Calculated properties

Task: estimate the r2SCAN result for P on the O site in wurtzite beryllium oxide (1 in 36).
Answer: substitution energy 11.62 eV